Simulation summary

Q: What does LDA give for tetragonal lanthanum samarium nitride LaSmN2 (No. 123) (remark: doubtful: it includes the strain energy of another functional's geometry)?
A: The energy of mixing from SmN and LaN in the Fm-3m structure is 67.02 meV/atom.

Task: estimate the r2SCAN+SOC result for cubic lanthanum samarium nitride La3SmN4 (No. 221) (remark: doubtful: it includes the strain energy of another functional's geometry).
Answer: energy of mixing from SmN and LaN in the Fm-3m structure 27.07 meV/atom